Computed values

compound & system & method & remark & result \\
\hline
isolated slab with 8 metal-atom layers built from bulk ferroelectric Pca21 ZrO2 in the (011) orientation & polar axis along c, under -1.5% biaxial strain, 1 OH⁻ adsorbed on the positive surface and 1 H⁺ on the negative surface per 37 Å² cell & r2SCAN+rVV10 & not checked against measurements & change from the bulk in the spacing between cation layers 1 and 2 (counted from the polarization's positive face) -21.7 %; change from the bulk in the spacing between cation layers 2 and 3 (counted from the polarization's positive face) 10.3 %; change from the bulk in the spacing between cation layers 3 and 4 (counted from the polarization's positive face) -2.9 %; change from the bulk in the spacing between cation layers 4 and 5 (counted from the polarization's positive face) 2.2 %; change from the bulk in the spacing between cation layers 5 and 6 (counted from the polarization's positive face) -1.9 %; change from the bulk in the spacing between cation layers 6 and 7 (counted from the polarization's positive face) 4.1 % \\
freestanding Hf0.5Zr0.5O2 membrane with (100) faces and 6 cation layers, derived from the monoclinic P21/c polymorph & Hf planes alternating with Zr planes, each surface with 1 excess O bound as peroxo species per 27 Å² cell & r2SCAN+rVV10 & not checked against measurements & change from the bulk in the spacing between cation layers 1 and 2 (counted from the face with the higher vacuum level) -1.6 %; change from the bulk in the spacing between cation layers 2 and 3 (counted from the face with the higher vacuum level) 0.1 %; change from the bulk in the spacing between cation layers 3 and 4 (counted from the face with the higher vacuum level) -0.2 %; change from the bulk in the spacing between cation layers 4 and 5 (counted from the face with the higher vacuum level) 0.2 %; change from the bulk in the spacing between cation layers 5 and 6 (counted from the face with the higher vacuum level) -1.4 % \\
isolated slab with 6 metal-atom layers built from bulk ferroelectric Pca21 HfO2 in the (010) orientation & biaxially strained by -3%, bare surfaces, polar axis [001] & r2SCAN+rVV10 & this method missed its lab check & change from the bulk in the spacing between cation layers 1 and 2 (counted from the surface, mean of both faces) 10.3 %; change from the bulk in the spacing between cation layers 2 and 3 (counted from the surface, mean of both faces) -0.2 %; change from the bulk in the spacing between cation layers 3 and 4 (counted from the surface, mean of both faces) 0.2 % \\